At the r²SCAN+rVV10 level, the reaction Se-Se + CH3OH → Se-OCH3 + H-Se of one molecule with one Se-Se bond in non-crystalline GeSe₂ (at one 2.36 Å bond picked for a low transition state, with the attacked Se bonded to 1 Ge and 1 Se, and the leaving Se to 1 Se and 1 Ge at an angle of 101° to the bond, with the molecule beside it, before it reacts) (remark: a learned potential made the glass) shows a Se(attacked)–Se(leaving) distance of 2.36 angstrom, a Se–O distance (attacked atom to the molecule's O) of 4.62 angstrom, a distance between the O of the molecule and the transferred H of 0.97 angstrom and a distance between the leaving Se and the transferred H of 5.99 angstrom.